ordered W0.4Mo0.6N (#187), +0.8% [0001] uniaxial strain | DFT-PBE | lattice constant a: 2.865 Å | lattice constant c: 14.52 Å | density: 11.68 g/cm³ | mean distance to the nearest neighbour: 2.181 Å | shortest distance from N to its first shell of neighbours: 2.162 Å | longest distance from N to its first shell of neighbours: 2.249 Å
MoPI (#187) | PBE+D3(BJ) | lattice constant a: 3.361 Å | lattice constant c: 12.20 Å | density: 7.065 g/cm³ | mean distance to the nearest neighbour: 2.611 Å | shortest distance from Mo to its first shell of neighbours: 2.430 Å | longest distance from Mo to its first shell of neighbours: 2.792 Å
GaB2As3 (#44), -0.5% (001) biaxial strain | DFT-PBE | lattice constant a: 3.571 Å | lattice constant b: 10.78 Å | lattice constant c: 5.189 Å | density: 5.256 g/cm³ | mean distance to the nearest neighbour: 2.149 Å | shortest distance from B to its first shell of neighbours: 2.100 Å
dibismuth tritelluride, atomically thin sheet | DFT-PBE | lattice constant a: 4.429 Å | mean distance to the nearest neighbour: 3.124 Å | height between the outermost atoms: 7.572 Å
ordered In0.5Al0.5Sb (#115), +0.8% [001] uniaxial strain | DFT-PBEsol | lattice constant a: 4.461 Å | lattice constant c: 6.352 Å | density: 5.062 g/cm³ | mean distance to the nearest neighbour: 2.710 Å | shortest distance from Al to its first shell of neighbours: 2.681 Å | longest distance from Al to its first shell of neighbours: 2.681 Å
TiPtS2Se2 (#164), +2% (0001) biaxial strain | rev-vdW-DF2 | lattice constant a: 3.656 Å | lattice constant c: 10.73 Å | density: 6.217 g/cm³ | mean distance to the nearest neighbour: 2.500 Å | shortest distance from S to its first shell of neighbours: 2.489 Å | longest distance from S to its first shell of neighbours: 2.489 Å
Ho2MnRu4Ga9 (#139) | DFT-PBE | lattice constant a: 6.186 Å | lattice constant c: 13.35 Å
ordered Sc0.5In0.5N (#123), +1% [001] uniaxial strain | DFT-PBEsol | lattice constant a: 3.205 Å | lattice constant c: 4.646 Å | density: 6.533 g/cm³ | mean distance to the nearest neighbour: 2.266 Å | shortest distance from Sc to its first shell of neighbours: 2.266 Å | longest distance from Sc to its first shell of neighbours: 2.323 Å
Ni3Cu3Sn2 (#25), +1% (001) biaxial strain | DFT-PBE | lattice constant a: 4.351 Å | lattice constant b: 5.484 Å | lattice constant c: 4.626 Å | density: 9.089 g/cm³ | mean distance to the nearest neighbour: 2.611 Å | shortest distance from Cu to its first shell of neighbours: 2.554 Å
HfZrTi2O8 (#6) | DFT-PBE | lattice constant a: 6.266 Å | lattice constant b: 3.925 Å | lattice constant c: 9.340 Å | density: 3.567 g/cm³ | mean distance to the nearest neighbour: 1.900 Å | β of the conventional cell: 90.01 °
Sc3InAlN5 (#160), -1% [1-100] uniaxial strain | DFT-PBE | lattice constant a: 3.157 Å | lattice constant c: 38.57 Å | density: 5.153 g/cm³ | mean distance to the nearest neighbour: 2.200 Å | shortest distance from Sc to its first shell of neighbours: 2.217 Å | longest distance from Sc to its first shell of neighbours: 2.259 Å
In2GaN2As (#156) | DFT-PBE | lattice constant a: 3.704 Å | lattice constant c: 18.54 Å | density: 6.066 g/cm³ | mean distance to the nearest neighbour: 2.203 Å | shortest distance from Ga to its first shell of neighbours: 1.952 Å | longest distance from Ga to its first shell of neighbours: 2.200 Å